First-principles data

| Compound | Symmetry | Method | Result | measured |
|---|---|---|---|---|
| CsTaS₄ | Cm | DFT (r2SCAN) | density 3.08 g/cm³; energy above competing phases 57 meV/atom; cohesive energy 4.50 eV/atom | - |
| AgHg₂GaS₄ | I4̄ | DFT (r2SCAN) | density 6.19 g/cm³; energy above competing phases 24 meV/atom; cohesive energy 2.72 eV/atom | - |
| cubic CoSe₂ | - | r2SCAN+rVV10 | density 7.18 g/cm³; cohesive energy 3.82 eV/atom; states at Fermi level 0.279 per eV per atom | density = 7.12 g/cm³ (trogtalite, calculated from X-ray cell) |
| Zr8TaN9 | I4/mmm | DFT (r2SCAN) | density 8.06 g/cm³; energy above competing phases 58 meV/atom; cohesive energy 7.19 eV/atom; states at Fermi level 0.34 per eV per atom | - |
| Y₂MgSnO₆ | P2₁/c | DFT (r2SCAN) | density 5.80 g/cm³; energy above competing phases 26 meV/atom; cohesive energy 6.13 eV/atom | - |
| Bi₂Se₃ | R3̄c | r2SCAN+rVV10 | density 7.03 g/cm³; cohesive energy 3.00 eV/atom | Bi2Se3 (R-3m): cohesive energy = 2.62 eV per atom (heats of formation); Bi2Se3 (tetradymite, R-3m): density = 7.51 g/cm³ |
| BaLaNbO₅ | P3 | DFT (r2SCAN) | density 6.37 g/cm³; energy above competing phases 81 meV/atom; cohesive energy 6.62 eV/atom | - |
| CaSn₈ | R3̄m | DFT (r2SCAN) | density 5.35 g/cm³; energy above competing phases 40 meV/atom; cohesive energy 3.27 eV/atom; states at Fermi level 0.05 per eV per atom | - |